compound; space group; system; theory; result
tetragonal GaAl2P2Sb; I-4m2; uniaxial strain ε = -2.4% along [001]; HSE06; calculated E_g^dir 1.704 eV
PdPtH6; R-3; +0.8% biaxial strain in the (10-10) plane; r2SCAN+SOC; "density of states N(E) averaged over approximately E_F ± 0.2 eV 0.128 states/eV per atom; E_strained − E_unstrained 0.239 meV/atom; half-trace of the in-plane stress tensor (compression negative) 0.615 GPa"